Computed values

PBEsol on HSE06 geometries gives tantalum incorporated on the titanium sublattice in rutile titania (charge 0, spin 1/2, about C2v symmetry, nucleus: Ti with 6 O at 1.86 to 2.03 Å, 2.86 Å from the atom with the most spin, the lower in isotropic coupling's size of 2 such) (remark: hardly checked against measurements for such a metal; the defect's images may have set the spin's place; much of the isotropic part may be the PAW potential's error; the orbital term is left out, and may be large) an isotropic HFCC of titanium-47 of 3.57 MHz.